DFT results

[PBE+D3(BJ)] trigonal Ga3InTe4 (P3m1), fixed InGa3Se4 cell (remark: without LO-TO splitting): highest zone-center phonon = 325 cm⁻¹
[GGA-PBEsol] rhombohedral AlScN2 (R-3m) (remark: without LO-TO splitting): highest zone-center phonon = 739 cm⁻¹